According to r2SCAN shifted to the HSE06 gap, Na6PdP2 [R-3m] has a direct optical absorption coefficient α at λ = 589 nm of 17 per μm. According to r2SCAN+rVV10 shifted to the HSE06 gap, rubidium uranium sulfide (Rb₂US₄) [I4/mmm] has a direct optical absorption coefficient α at λ = 589 nm of 23 per μm. According to r2SCAN shifted to the HSE06 gap, lanthanum rhenium oxide (La₃Re₂O₁₀) [C2/m] has a direct optical absorption coefficient α at λ = 589 nm of 15 per μm. At the r2SCAN shifted to the HSE06 gap level, potassium lithium protactinium sulfide (KLiPa₂S₅) [I4/mcm] shows a direct optical absorption coefficient α at λ = 589 nm of 9.1 per μm. At the r2SCAN shifted to the HSE06 gap level, 2H-NbLiS₂ shows a direct optical absorption coefficient α at λ = 589 nm of 18 per μm. According to r2SCAN+rVV10 shifted to the HSE06 gap, rubidium silver thorium chloride (RbAg₂ThCl₈) [P1̄] has a direct optical absorption coefficient α at λ = 589 nm of 5.0 per μm. At the r2SCAN+rVV10 shifted to the HSE06 gap level, intermetallic Cs₂NaLuBi₂ [Ibam] shows a direct optical absorption coefficient α at λ = 589 nm of 4.8 per μm. According to r2SCAN+rVV10 shifted to the HSE06 gap, ZrTeS4 [C2/m] has a direct optical absorption coefficient α at λ = 589 nm of 20 per μm. At the r2SCAN+rVV10 shifted to the HSE06 gap level, AgSe2O5 [C2/c] shows a direct optical absorption coefficient α at λ = 589 nm of 32 per μm. According to r2SCAN+rVV10 shifted to the HSE06 gap, Au(O2)F4 [P-1] has a direct optical absorption coefficient α at λ = 589 nm of 23 per μm. At the r2SCAN+rVV10 shifted to the HSE06 gap level, rubidium silver plutonium sulfide (RbAgPuS₃) [Cmcm] shows a direct optical absorption coefficient α at λ = 589 nm of 19 per μm. According to r2SCAN+rVV10 shifted to the HSE06 gap, C₂H₁₂BI₃N₂ [P2₁/m] has a direct optical absorption coefficient α at λ = 589 nm of 37 per μm. According to r2SCAN+U shifted to the HSE06 gap, MgCrSiO5 [C2/c] has a direct optical absorption coefficient α at λ = 589 nm of 5.9 per μm. At the r2SCAN+U shifted to the HSE06 gap level, nickel chromium oxide (NiCrO₃) [P1̄] shows a direct optical absorption coefficient α at λ = 589 nm of 4.9 per μm. According to r2SCAN shifted to the HSE06 gap, Y(SeO3)2 [P21/c] has a direct optical absorption coefficient α at λ = 589 nm of 16 per μm. At the r2SCAN shifted to the HSE06 gap level, CsIrP₂O₈ [C2/m] shows a direct optical absorption coefficient α at λ = 589 nm of 39 per μm. According to r2SCAN+rVV10 shifted to the HSE06 gap, ordered SeI₀.₅Br₀.₅ [C2/c] has a direct optical absorption coefficient α at λ = 589 nm of 56 per μm. According to r2SCAN shifted to the HSE06 gap, potassium copper germanide (K₃CuGe₄) [Pmmn] has a direct optical absorption coefficient α at λ = 589 nm of 18 per μm. According to r2SCAN shifted to the HSE06 gap, ordered Na₀.₅Li₀.₅TaS₂ [P3̄m1] has a direct optical absorption coefficient α at λ = 589 nm of 4.1 per μm. According to r2SCAN+rVV10 shifted to the HSE06 gap, potassium hafnium chloride (KHfCl₁₄) [P1] has a direct optical absorption coefficient α at λ = 589 nm of 8.1 per μm. At the r2SCAN+rVV10 shifted to the HSE06 gap level, rubidium scandium plutonium chloride (RbScPuCl₆) [P3̄1c] shows a direct optical absorption coefficient α at λ = 589 nm of 8.5 per μm and a photovoltaic efficiency limit of a 0.5 μm film from direct optical transitions of 24.4 %. According to r2SCAN shifted to the HSE06 gap, RhSrAtO₆ [P312] has a direct optical absorption coefficient α at λ = 589 nm of 58 per μm. At the r2SCAN+rVV10 shifted to the HSE06 gap level, Hg2AsCl [Pmma] shows a direct optical absorption coefficient α at λ = 589 nm of 9.4 per μm. At the r2SCAN+rVV10 shifted to the HSE06 gap level, RbRuHCl6 [P-1] shows a direct optical absorption coefficient α at λ = 589 nm of 3.0 per μm. At the r2SCAN shifted to the HSE06 gap level, ordered GeTe₀.₅S₀.₅ [P2₁/m] shows a direct optical absorption coefficient α at λ = 589 nm of 58 per μm and a photovoltaic efficiency limit of a 0.5 μm film from direct optical transitions of 21.2 %. At the r2SCAN+rVV10 shifted to the HSE06 gap level, ordered ZrI₀.₅Br₂.₅ [Amm2] shows a direct optical absorption coefficient α at λ = 589 nm of 21 per μm. According to r2SCAN+rVV10 shifted to the HSE06 gap, Np₂Na₃SbTe₆ [C2/m] has a direct optical absorption coefficient α at λ = 589 nm of 9.3 per μm. According to r2SCAN shifted to the HSE06 gap, potassium rhodium fluoride (KRhF₆) [R3̄] has a direct optical absorption coefficient α at λ = 589 nm of 17 per μm. At the r2SCAN+rVV10 shifted to the HSE06 gap level, C₁₂H₁₁Cl₂N₃Zn [P1̄] shows a direct optical absorption coefficient α at λ = 589 nm of 0.57 per μm and a photovoltaic efficiency limit of a 0.5 μm film from direct optical transitions of 13.4 %. At the r2SCAN+rVV10 shifted to the HSE06 gap level, Na4HgAs2 [R-3m] shows a direct optical absorption coefficient α at λ = 589 nm of 4.3 per μm. According to r2SCAN shifted to the HSE06 gap, potassium indium ruthenium oxide (K₂In₂RuO₆) [C2/m] has a direct optical absorption coefficient α at λ = 589 nm of 34 per μm. At the r2SCAN+rVV10 shifted to the HSE06 gap level, ZrBrCl₂ [Amm2] shows a direct optical absorption coefficient α at λ = 589 nm of 22 per μm.